First-principles data

At the PBE level, Sn2CGe (P-4m2) shows a DOS near E_F (about ±0.2 eV) of 0.185 states/eV per atom and a mean magnitude of the group velocity on the Fermi surface of 3.835 10⁵ m/s.

At the PBEsol level, CaF2-type CoSi2 shows a DOS near E_F (about ±0.2 eV) of 0.343 states/eV per atom, a mean magnitude of the group velocity on the Fermi surface of 7.486 10⁵ m/s, an isotropic shear modulus μ (Hill approximation) of 71.27 GPa, an E_Hill of 190.5 GPa, a C11 of 259.6 GPa and a C12 of 161.6 GPa. Experimentally, it has a Young's modulus of 160 GPa, a C11 of 225 GPa (single crystal, 298 K, ultrasonic) and a C12 of 138 GPa (single crystal, 298 K, ultrasonic).

According to revPBE, WMoN2 (P3m1, No. 156) (-2% biaxial strain in the (10-10) plane) has a DOS near E_F (about ±0.2 eV) of 0.699 states/eV per atom and an avg. in-plane stress (+ = tension) of -6.516 GPa.

According to r²SCAN+rVV10, SnGeCO (P3m1, No. 156) (remark: doubtful) has a DOS near E_F (about ±0.2 eV) of 0.054 states/eV per atom.